Computed values

second transition state for cleavage of the Si–O bond in the SiO<sub>2</sub> cluster model SiF<sub>3</sub>-OSi(OH)<sub>3</sub> by H<sub>2</sub>PO<sub>4</sub>⁻ in water, 3 further explicit waters, etchant at 1 mol/L, associative path; at this point: Si-O forms by B3LYP-D4/C-PCM -> Si-O distance (bond to the leaving group) 1.673 Å, magnitude of the imaginary frequency 80 cm-1, Si-O distance (forming bond) 2.799 Å, angle between the forming bond and the bond to the leaving group 78 degrees
supported Cu_6 cluster on bare β-phase Si<sub>3</sub>N<sub>4</sub>(0001), minimum-energy configuration found, non-reacted with the surface by DFT (PBEsol) (remark: the same calculation in r2SCAN+rVV10 missed its lab check; the program warned about an electronic state; the surface is metastable, as it has a lower form) -> energy to detach one atom as an isolated adatom 0.11 eV
wurtzite Al0.67Sc0.33N with Ga on 16.7% of the cation sites, (0001) film at +1% biaxial strain, one quasi-random Al24Sc16Ga8N48 cell by r2SCAN+rVV10 -> mean Born effective charge of N (perpendicular to c) -2.77 e, mean Born effective charge of N (along c) -2.96 e
first intermediate in the aqueous cleavage of the Si-O bond of SiF3-OGe(OH)3 (a cluster model of SiGe's oxide) by HF2⁻, 3 further explicit waters, etchant at 1 mol/L, associative path; at this point: adduct by B3LYP-D4/C-PCM -> Si-O distance (bond to the leaving group) 1.651 Å